{"formula": "TbNbSi", "sg": "P4/nmm", "xc": "PBEsol", "density [g/cm³]": 7.752, "mean distance to the nearest neighbour [Å]": 2.780, "lattice constant a [Å]": 3.944, "lattice constant c [Å]": 7.710, "mean distance from the Tb site to its 13 nearest neighbours [Å]": 3.277}
{"formula": "FrTl2NbSeS3", "sg": "Cm", "xc": "r²SCAN", "density [g/cm³]": 5.497, "mean distance to the nearest neighbour [Å]": 2.631, "lattice constant a [Å]": 8.786, "lattice constant b [Å]": 10.50, "lattice constant c [Å]": 7.050, "β of the conventional cell [°]": 123.3}
{"formula": "PtRh2Ga", "sg": "Cmmm", "xc": "r²SCAN", "density [g/cm³]": 13.80, "mean distance to the nearest neighbour [Å]": 2.684, "lattice constant a [Å]": 5.576, "lattice constant b [Å]": 7.293, "lattice constant c [Å]": 2.784, "mean distance from the Ga site to its 12 nearest neighbours [Å]": 2.718}
{"formula": "Mg6IrPd2", "sg": "P-3m1", "xc": "r²SCAN", "density [g/cm³]": 5.930, "mean distance to the nearest neighbour [Å]": 2.668, "lattice constant a [Å]": 4.556, "lattice constant c [Å]": 8.581, "mean distance from the Pd site to its 14 nearest neighbours [Å]": 2.989}
{"formula": "Sc6TaSbO2", "sg": "Fm-3m", "xc": "r²SCAN", "density [g/cm³]": 5.774, "mean distance to the nearest neighbour [Å]": 2.398, "lattice constant a [Å]": 8.859, "mean distance from the Sb site to its 12 nearest neighbours [Å]": 3.132}
{"formula": "Se", "sg": "P3121", "lab value": "density 4.79 g/cm³ (metallic, 298 K)", "xc": "rev-vdW-DF2", "density [g/cm³]": 5.200}
{"formula": "BeCd3HgTe5", "sg": "P1", "xc": "r²SCAN", "density [g/cm³]": 6.100, "mean distance to the nearest neighbour [Å]": 2.649, "lattice constant a [Å]": 6.390, "lattice constant b [Å]": 7.784, "lattice constant c [Å]": 7.795, "mean distance from Cd to its 4 nearest neighbours [Å]": 2.835}
{"formula": "Sn2STe3", "sg": "P-3m1", "xc": "r2SCAN+rVV10", "density [g/cm³]": 6.102, "mean distance to the nearest neighbour [Å]": 2.901, "lattice constant a [Å]": 4.008, "lattice constant c [Å]": 25.52, "mean distance from the Sn site to its 6 nearest neighbours [Å]": 3.029}
{"formula": "Cs2NaRhF6", "sg": "Fm-3m", "xc": "r²SCAN", "density [g/cm³]": 5.054, "mean distance to the nearest neighbour [Å]": 2.256, "lattice constant a [Å]": 8.727, "mean distance from the Na site to its 6 nearest neighbours [Å]": 2.362}
{"formula": "NaCdP", "sg": "P4/nmm", "xc": "HSE06", "density [g/cm³]": 4.144, "mean distance to the nearest neighbour [Å]": 2.769, "lattice constant a [Å]": 4.341, "lattice constant c [Å]": 7.076, "mean distance from the Cd site to its 4 nearest neighbours [Å]": 2.705}
{"formula": "Ti6Zn2C", "sg": "P4/mmm", "xc": "r²SCAN", "density [g/cm³]": 5.251, "mean distance to the nearest neighbour [Å]": 2.413, "lattice constant a [Å]": 4.116, "lattice constant c [Å]": 8.028, "mean distance from the Zn site to its 12 nearest neighbours [Å]": 2.887}
{"formula": "SrMgBr2", "sg": "R-3m", "xc": "r²SCAN", "density [g/cm³]": 2.310, "mean distance to the nearest neighbour [Å]": 3.301, "lattice constant a [Å]": 4.442, "lattice constant c [Å]": 34.30, "mean distance from the Mg site to its 2 nearest neighbours [Å]": 4.083}
{"formula": "ZrGe2S5Te", "sg": "Cm", "xc": "r2SCAN+rVV10", "density [g/cm³]": 4.121, "mean distance to the nearest neighbour [Å]": 2.358, "lattice constant a [Å]": 6.603, "lattice constant b [Å]": 10.62, "lattice constant c [Å]": 6.040, "β of the conventional cell [°]": 93.65}
{"formula": "Hf5In", "sg": "P-62m", "xc": "PBEsol", "density [g/cm³]": 13.04, "mean distance to the nearest neighbour [Å]": 3.092, "lattice constant a [Å]": 5.417, "lattice constant c [Å]": 5.048, "mean distance from the Hf site to its 12 nearest neighbours [Å]": 3.117}
{"formula": "KCd2InTe4", "sg": "I-42m", "xc": "r²SCAN", "density [g/cm³]": 4.723, "mean distance to the nearest neighbour [Å]": 2.883, "lattice constant a [Å]": 7.185, "lattice constant c [Å]": 12.11, "mean distance from Te to its 3 nearest neighbours [Å]": 2.859}
{"formula": "ordered W0.5Mo0.5Ru", "sg": "Pmmm", "xc": "r²SCAN", "density [g/cm³]": 13.65, "mean distance to the nearest neighbour [Å]": 2.733, "lattice constant a [Å]": 2.776, "lattice constant b [Å]": 3.802, "lattice constant c [Å]": 5.555, "mean distance from the Ru site to its 12 nearest neighbours [Å]": 2.747}